First-principles data

WC predicts that LaBiAl2O6 in R32 has a theoretical bandgap of 2.6 eV. r2SCAN meta-GGA gives BaZn2PAs in P3m1 a theoretical bandgap of 0.8 eV. DFT (PBE) gives ordered Hf0.5Ti0.5WO4 in Pmmm ((010) in-plane biaxial strain of -2.4%) a theoretical bandgap of 0.0 eV. WC gives Zr2GeO6 in I4/mmm a theoretical bandgap of 0.0 eV.